cesium thallium bromide CsTl$_2$Br$_3$ (P$\bar{3}$m1); r²SCAN+rVV10; net moment: 0.00 μB/atom
manganese rhodium germanide Mn$_2$RhGe$_2$ (Pmma); DFT-r2SCAN (remark: the magnetic order is undecided); net moment: 0.00 μB/atom
copper mercury indium iodide CuHgInI$_6$ (C2); r²SCAN+rVV10; net moment: 0.00 μB/atom
cesium sodium gold sulfide CsNa$_2$AuS$_2$ (C2/c); DFT-HSE06; net moment: 0.00 μB/atom
modified-fluorite RuO$_2$; DFT-r2SCAN; net moment: 0.00 μB/atom
Ba$_4$Ti$_2$O$_5$Cl$_4$ (P4/mmm); r²SCAN+U; net moment: 0.00 μB/atom
ZrNiBeZn (F-43m); r²SCAN+rVV10; net moment: 0.00 μB/atom
Ge$_2$SiO$_6$ (P4$_2$/mnm); DFT-r2SCAN; net moment: 0.00 μB/atom
Cs$_2$AgSbF$_{11}$ (P1); DFT-r2SCAN (remark: the magnetic order is undecided); net moment: 0.07 μB/atom
LiIO3 (P63); DFT-PBE; net moment: 0.00 μB/atom
SCl$_2$ (P2$_1$2$_1$2$_1$); r²SCAN+D4; net moment: 0.00 μB/atom
Ca4Cu5O10 (C2/m); DFT-r2SCAN (remark: the magnetic order is undecided); net moment: 0.05 μB/atom